When an isolated neutral K–Cr atom pair (lowest electronic state found, head-on collision, by centre-of-mass energy) is calculated with scalar-relativistic Hartree-Fock (remark: not checked against measurements), the r_min at 1 eV is 2.513 Å, the r_min at 3 eV is 2.047 Å, the r_min at 10 eV is 1.617 Å, the r_min at 30 eV is 1.285 Å, the r_min at 100 eV is 0.951 Å and the r_min at 300 eV is 0.708 Å.

When an O atom (bonded to 2 In and 1 Ga; to 2 In and 2 Ga without the defect; 2.66 Å from the defect) at an O vacancy holding two H (charge +2; as one H on metal and a hydroxyl; the missing O was bonded to 1 In, 1 Ga and 1 Zn; nearest metals Ga at 1.8 Å, In at 2.1 Å, Zn at 2.6 Å, Ga at 3.1 Å and Zn at 3.8 Å) in amorphous InGaZnO4 of low density (4.75 g/cm³) is calculated with r²SCAN (remark: not checked against measurements; a learned potential made the glass; without the cell's charged background, about 0.2 eV higher per unit of positive charge; with the core hole its sign may differ), the initial-state O 1s core-level binding energy shift relative to the O average in the defect-free film is 0.36 eV and the initial-state O 1s core-level shift (CLS) from the same atom's binding energy in the pristine structure is 0.01 eV.

When an O atom (bonded to 2 In and 1 Zn; 3.28 Å from the defect) at an O vacancy holding two H (charge +2; as one H on metal and a hydroxyl; the missing O was bonded to 1 In, 1 Ga and 2 Zn; nearest metals In at 1.8 Å, Zn at 2.0 Å, Zn at 2.2 Å, Ga at 2.4 Å and Zn at 3.6 Å) in amorphous oxide with a metal composition of In:Ga:Zn = 2:1:1 is calculated with HSE06 on r²SCAN geometries (remark: such values missed their lab check; a learned potential made the glass), the ¹⁷O quadrupole coupling C_Q (eQV_zz/h) is 5.26 MHz.

We ran CCSD(T)//ωB97X-D3(BJ) on the gas-phase ion-pair formation e⁻ + BBr3(OMe2) → BBr3⁻ + Me2O⁺ + e⁻ (remark: not checked against measurements) and found that its reaction threshold energy from thermochemistry at 0 K is 9.64 eV.

When the reaction Si-H* + MoO2Cl2 → Si-Cl* + MoHO2Cl on H/Si(100)-(2×1) at one H per dimer atom (1.18 nm² cell) is calculated with HSE06-D3(BJ)//r²SCAN+rVV10 with a ωB97M-V cluster correction (remark: r2SCAN+rVV10 missed its lab check on barriers), the E_TS − E(separated reactants) is 0.45 eV.

When the aqueous cleavage of the Ge-Ge bond of Ge(GeH3)(OH)2-GeH3 (a cluster model of germanium) by water (helped by HF) (3 further explicit waters, etchant at 1 mol/L, direct path with no adduct) is calculated with PBE0-D3(BJ)/SMD//B3LYP-D4 (remark: this method missed its lab check; ωB97M-V's barriers for Ge and SiGe are far above those from measured etch rates), the ΔG‡(25 °C, largest rise from reactants or any earlier minimum) is 139.3 kJ mol⁻¹ and the log10 of the per-bond transition state theory rate in s⁻¹ at 25 °C in 1 M etchant is -11.6.

We ran r²SCAN+rVV10 with HSE06 band edges on Li replacing W in 2H-WSe2 (with the pure elements as reservoirs) (remark: a lower state may be missing; not checked against measurements) and found that its defect formation energy with E_F halfway between the VBM and CBM is 2.77 eV and its defect charge state q (E_F at midgap) is -1 e.

When Cu replacing Ga in monoclinic Ga2O3 (in its lowest form at each charge) is calculated with HSE (remark: the supercell may bias an open shell's anisotropy; not checked against measurements), the ε(0/-1) − E_VBM at ΔV/V = -1.5% (hydrostatic) is 2.127 eV, the ε(0/-1) − E_VBM at ΔV/V = +1.5% (hydrostatic) is 1.989 eV, the ε(0/-1) − E_VBM at -2% biaxial (001) strain is 2.197 eV, the ε(0/-1) − E_VBM at +2% biaxial (001) strain is 1.807 eV, the defect level E(0/-1) − E_v, uniaxially stressed along [100] to -1% strain is 2.052 eV and the defect level E(0/-1) − E_v, uniaxially stressed along [100] to +1% strain is 2.059 eV.

We ran transition-state theory on rev-vdW-DF2//r²SCAN+rVV10 on the reaction O-H* + Hf(OiPr)4 → O-Hf(OiPr)3* + iPrOH (Hf(OiPr)4 = tetraisopropoxohafnium) on OH-terminated a-WO3 (4.1 OH/nm²) as a model for tungsten native oxide (1.46 nm² cell, gas at 10 Pa) (remark: not checked against measurements; an upper limit; one patch of a glass that a learned potential made; other bonds change too) and found that its activation energy from the local Arrhenius slope for gaseous product desorption at 250 °C is 0.97 eV and its log10 of the rate coefficient for desorption of the gaseous product in s⁻¹ at 250 °C is 9.1.

We ran optB88-vdW//rev-vdW-DF2 on the reaction MoO(NH)Cl3* → MoONCl3* + H* on Mo/N-terminated β-Mo2N(001) (remark: the same calculation in rev-vdW-DF2 missed its lab check; a much lower path may exist) and found that its forward barrier E_a,fwd, referenced to the adsorbed reactant is 1.84 eV.

We ran GGA-PBEsol on interstitial F at the coincidence interface of RuAl(110) with Ti-terminated TiN(111) (one solute atom per 1.64 nm², matched at 13:21 surface cells, rotated by 11.3°, TiN strained by 1.7% and -1.2%) (remark: not checked against measurements; an idealized interface, with no sites tried inside the TiN) and found that its segregation energy at the most stable site, relative to an interstitial site in bulk RuAl (negative = favourable) is -3.02 eV.

When the gas-phase DEA reaction e⁻ + PdCl → Pd⁻ + Cl is calculated with ωB97M-V//ωB97X-D3(BJ) (remark: not checked against measurements), the reaction threshold energy from thermochemistry at 0 K is 2.60 eV.

When the etch step F2(g) → F (on 1 Hf) + F (on 2 Hf) (F2 breaking its F-F bond) on adsorbate-free m-HfO2(-111) (1.31 nm² cell) is calculated with r²SCAN+rVV10 (remark: not checked against measurements; other bonds change too), the energy of reaction, separated reactants to product is -3.54 eV.

We ran r²SCAN+rVV10 on one Fe atom on suspended single-layer 1H-WSe2 with a vacancy cluster of one W plus three nearest-neighbour Se atoms, cut from the top face (where it lands from above, in a periodic sheet of 77 atoms) and found that its E_HOMO vs. vacuum level on the side with the atom is -5.11 eV and its absolute LUMO level on the vacuum scale, atom side is -4.47 eV.

We ran HISS + one-dimensional multiphonon theory with HSE06 coupling on interstitial Mo in wurtzite GaN in P63mc (net spin 0 μB at charge +4 and 1 μB at charge +3, in a metastable form at charge +3) (remark: a lower electronic state was found; an unsure charge correction; from an extrapolated curve; other routes probably dominate; such values missed their lab check badly, and real capture can be far faster) and found that its electron capture cross section by direct multiphonon emission at room temperature for the defect in charge state +4 is 1.4e-21 cm².

When Li adatom on a free-standing 1T-PtSe2 monolayer with a nearest-neighbour Se divacancy across the layer, one vacancy in the top and one in the bottom face is calculated with RPBE on r²SCAN+rVV10 geometries (remark: the same calculation in r2SCAN+rVV10 missed its lab check; may not be converged), the saddle-point energy for passing through, measured from the free-atom limit is -1.58 eV and the energy change from an adatom on the pristine sheet to the transition state for crossing the sheet is 0.13 eV.